Ca$_{2}$GeP$_{2}$ in Cmc2$_{1}$, (100) surface, 3.8 Å slab by DFT (PBEsol) → γ$_{surf}$ 0.66 J m⁻²